Computed values

HSE06 predicts that (Al, V)-codoped t-HfO2 (P42/nmc) with dopants on 6.25% and 6.25% of cation sites, respectively (fully relaxed, single Hf28Al2V2O64 SQS) (remark: not checked against measurements; the tetragonal cell is distorted, and is tetragonal only on average) has a shortest pseudocubic lattice parameter of 5.040 angstrom, an intermediate pseudocubic lattice parameter of 5.062 angstrom and a maximum pseudocubic lattice parameter of 5.205 angstrom. r2SCAN+rVV10//rev-vdW-DF2 gives SiI3CH3(a) → SiI2CH3(a) + I(a) on the Si-terminated (10-12) face of TaSi2 (remark: the same calculation in rev-vdW-DF2 missed its lab check) a transition-state energy relative to the adsorbed reactant of 0.37 eV and a transition-state level on the energy profile, with the gas-phase reactant as zero of -0.31 eV. HSE06 predicts that STHs (O-O peroxide defect, q = +2) in a-Ga-Zn-O (Ga/Zn = 1/1) (located within a few Å of an O atom contributing to the VBM, whose bonds were originally 1.81 Å to Ga and 1.88 and 1.96 Å to Zn) (remark: a learned potential made the glass; not checked against measurements, and a related check on crystals missed; one site in one model; includes a lasting rearrangement of the glass) has a (+2/0) thermodynamic transition level below the conduction band edge of 2.30 eV and a (+2/0) thermodynamic transition level above the valence band edge of 0.86 eV. r2SCAN+rVV10 predicts that defective monoclinic ZrO2 (P21/c) containing non-charge-compensated O vacancies, 3.12% of O sites (Zr32O62 cell, energetically most favorable orientation of this phase when held to the polar phase's (001) plane at +2% equibiaxial strain) has a mean Zr charge state from Bader partitioning, positive for electron loss of 2.61 e and a mean O charge state from Bader partitioning, positive for electron loss of -1.35 e. rev-vdW-DF2 gives the band of the Si-H stretch of SiH bonded to three Si (2 modes per cell) at the reacting site after the step SiH2Cl* → SiH* + HCl(g) (at two bonded surface atoms (Si-SiH2Cl and Si-H)) on Si(110) with adsorbed H covering the rest of the surface (cell area 1.3 nm²) (remark: the product may have lower forms) an average interatomic distance in the bonds that stretch of 1.506 angstrom. HSE06-D3(BJ)//r2SCAN+rVV10 predicts that the reaction N-H* + SiH(NMe2)3 → N-SiH(NMe2)2* + HNMe2 (first ligand exchange) on AlN (10-10) surface, NH2:Al = 1:1 and H:N = 1:1 in the top layer, NH2 on Al and H on N (0.93 nm² surface cell) (remark: r2SCAN+rVV10 missed its lab check on barriers; other bonds change too) has a ΔE‡ (from the adsorbed state) of 1.29 eV, a TS energy vs. separated reactants of 0.55 eV, a reverse reaction barrier relative to the adsorbed product state of 1.44 eV and an effective energy barrier including the desorption step (largest climb from any state to any later state) of 1.29 eV. HSE06 gives the Ti(i) defect in m-HfO2 (charge -1, spin 1/2, about C1 symmetry, nucleus: Ti with 6 O at 2.05 to 2.64 Å and 3 Hf at 2.51 to 2.79 Å, part of the defect and with the most spin) (remark: transition-metal guests' couplings missed their lab check; the orbital term is left out, and may be large) a ⁴⁷Ti anisotropic hyperfine coupling b (A∥ = a + 2b) of -10.6 MHz. r2SCAN ΔSCF on HSE06 geometries gives a Ga atom (bonded to 4 N at 1.93 to 2.02 Å; 1.6 Å into the GaN from the interface at the N face (000-1) of GaN) in a stack of HfO2-on-GaN heterostructure with (0001) substrate orientation (remark: atoms' shifts narrowly missed their lab check; one small model of the interface) a Ga 2p core-level shift with respect to the mean binding energy in the GaN interior of -0.06 eV. optB88-vdW//rev-vdW-DF2 gives the reaction Ir(EtCp)(chd)(g) + 9/2 H2(g) → Ir(s) + 13/2 C2H4(g) (chd: 1,3-cyclohexadiene) (remark: this method missed its lab check, putting depositions too far uphill) a ΔE_elec of reaction of 0.86 eV, a ΔG at 200 °C with each gas at 1 bar of -0.47 eV, a ΔG at 300 °C with each gas at 1 bar of -0.83 eV and a ΔG at 400 °C with each gas at 1 bar of -1.18 eV. ωB97M-V//ωB97X-D3(BJ) gives the gas-phase dissociation GaClBr2⁻ → GaBr2 + Cl⁻ (remark: not checked against measurements) an energy change on dissociation at 0 K of 2.45 eV. r2SCAN+rVV10 gives one HF molecule in non-crystalline Si4O5N2 (deepest energy well in a single cell, centered 2.47 Å from the closest atom of the undisturbed matrix, with a closest contact of 1.61 Å between H and O) (remark: not checked against measurements; a learned potential made the glass; for the intact gas, which may also react with the glass) a dissolution energy (referenced to the free gas, negative if favorable) of -0.54 eV and a ZPE term in the dissolution energy of 0.07 eV. rev-vdW-DF2 gives the oxygen adatom defect on an unsupported 2H-MoS2 monolayer with 2% in-plane biaxial tensile strain (remark: not checked against measurements) a binding energy of the free neutral atom to the sheet (positive if bound) of 3.69 eV. PBEsol (partly with r2SCAN force constants) + T-matrix and Boltzmann transport gives a vanadium dopant on an indium site in rhombohedral ZnInGaO4 (space group R3m) (ordered host, defect charge +2, carrier scattering of phonons omitted, direction-averaged) (remark: the same calculation in r2SCAN missed its lab check on dopants that give free carriers; the defect's scattering is probably a little low; the change in the bonds probably reaches beyond the atoms calculated; the real, disordered material conducts heat much less well) a n_defect for a 10% reduction in κL at 300 K of 2.4e+19 cm^-3 and a n_defect for a 50% reduction in κL at 300 K of 4.9e+20 cm^-3. r2SCAN+rVV10 gives Ru(0001) with adsorbed GeH4 and no other surface species or termination layer (coverage 0.99 per nm², reacted: split into GeH (on Ru) and 3 × H (on Ru), 3 Ge-H bonds opened) a ΔEc,nl on adsorption (nonlocal dispersion term) of -0.37 eV. HSE06 on r2SCAN+rVV10 geometries predicts that F-for-O substitution at the (010)-plane 180° ferroelectric domain wall in o-phase (Pca2_1) HfO2 (same tetragonal distortion in both domains, no polar-layer offset, q = +1, defect at nonpolar parent coordinates (0.25, 0.75, 0.25), 3-coordinate O site, 53 Å² of DW per defect, DW motion without O leaving its cation tetrahedron) (remark: not checked against measurements) has a ΔE‡ for motion of the undefected domain wall, same area of wall of 0.254 eV. PBEsol gives the orthorhombic antipolar polymorph of ZrO2 with Pbca symmetry (epitaxially strained to the (001) plane of the polar phase at +2% biaxial strain, in its own lowest-energy orientation) (remark: not checked against measurements) a shortest pseudocubic lattice parameter of 4.939 angstrom, an intermediate pseudocubic lattice parameter of 5.152 angstrom and a maximum pseudocubic lattice parameter of 5.362 angstrom. HSE06-D3(BJ)//r2SCAN+rVV10 predicts that the reaction Al(acac)2* + F* → Al vacancy + AlF(acac)2(g) at a top Al atom (originally bonded to 3 O and 3 F) on fluorinated α-Al2O3(0001), with 15.3 F per nm² (1.37 nm² cell) (remark: not checked against measurements; a state may be metastable) has a desorption energy of the volatile etch product of 2.13 eV. r2SCAN+rVV10//rev-vdW-DF2 predicts that the bond-breaking step that turns adsorbed Ti(CH3)2 into adsorbed Ti(CH2)(CH3) plus hydrogen adatom on N/Ti-terminated TiN(100) (remark: the same calculation in rev-vdW-DF2 missed its lab check; the barrier may be too low, as DFT didn't follow the whole path; the top lies below the separated reactants or products) has a transition-state energy relative to the adsorbed reactant of 0.70 eV. r2SCAN+rVV10 predicts that the reaction Ru(EtCp)2 → Ru(EtCp)* + EtCp* (Ru(EtCp)2 = bis(ethylcyclopentadienyl)ruthenium) at a full inhibitor layer of acetylacetone (enol) (bound by Hacac → C5H7O2* + ½ H2; 2.7 per nm²) on clean Co(0001) (1.47 nm² supercell) (remark: not checked against measurements; from a constrained structure, not a true saddle) has an apparent activation energy relative to the separated reactants of 4.67 eV, a barrier height measured from the adsorbed state of 5.44 eV and a shift of the transition-state energy by the inhibitor, inhibited less uninhibited surface, each at its best site of 5.28 eV. PBEsol gives the band of the bend of HfH bonded to five C, N and O (mixed with the torsion of OH bonded to Si; one mode per cell) at the reacting site after the step O-Hf(C5H5)(NMe2)2* → O-HfH(C5H5)(NMe2)* + MeN=CH2 (earlier: HfCp(NMe2)3 binds at O-H and loses NMe2 as HNMe2) on α-cristobalite SiO2(101) with a single-silanol density of 4.9 nm⁻² (cell area 1.6 nm²) (remark: such values missed their lab check in r2SCAN+rVV10; the product may have lower forms) a harmonic frequency ω of 791 cm-1. r2SCAN-D4//ωB97X-D3(BJ) predicts that the gas-phase association complex of HfCl4 and B(OH)(OSiH3)2 preceding formation of Hf(OB(OSiH3)2)Cl3 with loss of HCl (singlet; second reactant: a molecular model of boron's hydroxyl; surface modeled: silica) (remark: not checked against measurements) has a ΔH(298 K) relative to separated reactants of -56.2 kJ/mol. transition-state theory on optB88-vdW//r2SCAN+rVV10 gives tricarbonyl(trimethylenemethane)ruthenium adsorbed on a full inhibitor layer of trimethoxy(propyl)silane (bound by Si(nPr)(OMe)3 + H* → SiC5H13O2* + CH4O; 2.0 per nm²) on amorphous TiO2 with 4.1 OH per nm² (1.46 nm² cell) (remark: not checked against measurements; one patch of a glass that a learned potential made; with estimated vibrations) an Arrhenius activation energy Ea,des for desorption of the intact molecule, T = 250 °C of 0.76 eV, a log10 of the molecular desorption rate constant in s⁻¹ at 150 °C of 8.5, a log10 of the molecular desorption rate constant in s⁻¹ at 250 °C of 10.2 and a log10 of the molecular desorption rate constant in s⁻¹ at 350 °C of 11.4. r2SCAN gives H at an interstitial site in amorphous In-Ga-Zn oxide (In:Ga:Zn = 4:1:1 at. ratio) (independent structural model 4 with 174 atoms) (remark: a learned potential made the glass; not checked against measurements) an average site energy over all O sites, referenced to the lowest-energy configuration found, q = +1 of 0.99 eV and a SD of the energy over all O sites, q = +1 of 0.39 eV. scalar-relativistic r2SCAN gives the isolated neutral Mo–Au diatomic system (screened-to-unscreened ratio of the internuclear potential, for the lowest state found) (remark: not checked against measurements) a screening function χ at an internuclear separation of 0.35 Å of 0.0810, a screening function χ at an internuclear separation of 0.4 Å of 0.0636, a screening function χ at an internuclear separation of 0.45 Å of 0.0498, a screening function χ at an internuclear separation of 0.5 Å of 0.0394, a screening function χ at an internuclear separation of 0.6 Å of 0.0258 and a screening function χ at an internuclear separation of 0.7 Å of 0.0175.